Q: What does PBEsol on HSE06 geometries give for In on Hf's site next to Si on Hf's site in monoclinic HfO2 [P21/c] (charge 0, spin 1/2, about C1 symmetry, nucleus: Hf with 7 O at 2.05 to 2.23 Å, 3.1 Å from the atom with the most spin) (remark: a lower, rearranged state exists)?
A: The Voronoi spin population of the atom is -0.003 electrons.

Task: estimate the r2SCAN on HSE06 geometries result for a defect pair of a Be dopant on a Si site and a vanadium dopant on a Si site in 4H-SiC (4H polytype, charge 0, spin 1/2, on the hexagonal site of Si and the quasi-cubic site of Si, about C1 symmetry, nucleus: C with 3 Si at 1.86 Å, with the most spin).
Answer: Voronoi spin population of the atom 0.525 electrons